{"formula": "M-phase (P21/c) ZrO₂ (110) film with 8 layers of metal ions and vacuum on both sides", "case": "3 × (O → NH) per face per cell, cell area 39 Å²", "xc": "r²SCAN+rVV10", "remark": "not checked against measurements", "surface energy (mean of both faces, relative to the crystal and free NH3 and H2O at 0 K) [J/m^2]": 3.11, "E − E_ref (ref.: bulk monoclinic P21/c with isolated NH₃ and H₂O at 0 K) [meV per cation]": 933.7, "reaction energy relative to the bare film per O replaced by NH, with NH₃ consumed and H₂O released (negative if favorable) [eV]": 1.118}
{"formula": "a free-standing (110) film of 7 cation layers cut from tetragonal (P42/nmc) HfO2", "case": "indexed on a 3.6 × 3.6 × 5.2 Å cell, bare, held to its symmetry", "xc": "HSE06 on r²SCAN+rVV10 geometries", "remark": "not checked against measurements; keeps its phase only while its symmetry is held", "surface energy (mean of both faces) [J/m^2]": 1.80, "energy measured from that of the bulk P21/c monoclinic structure [meV per cation]": 571.5, "absolute value of the vacuum-level discontinuity across the film [eV]": 0.00}
{"formula": "a free-standing (011) film of 6 cation layers cut from polar orthorhombic (Pca21) Hf0.5Zr0.5O2", "case": "polar axis c, Hf and Zr in alternate planes, with 1 × (OH⁻ added on the positive face and H⁺ added on the negative face) per 37 Å² cell", "xc": "HSE06 on r²SCAN+rVV10 geometries", "remark": "not checked against measurements", "surface energy (mean of both faces, relative to the crystal and free H2O at 0 K) [J/m^2]": 1.09, "excess energy over the bulk monoclinic (P21/c) polymorph and free H₂O molecules at 0 K [meV per cation]": 493.3, "E(parent bulk) − E(monoclinic P21/c bulk) [meV per cation]": 66.5, "ΔE_rxn per pair of charges added to the faces (clean-slab reference, H₂O consumed, exothermic if negative) [eV]": -2.944}